Computed values

Au₃AgCu₂ (110) [P4/mmm], t_film = 8.0 Å by r²SCAN+SOC → work function Φ 4.85 eV
ordered Sn₀.₅Si₃Ge₁.₅C₂ [Cm], neutral vacancy on the silicon sublattice (site 3 of 6), 42-atom supercell by DFT (r2SCAN) → electronic DOS in a window of about ±0.4 eV centered on the Fermi energy 0.136 states/eV per atom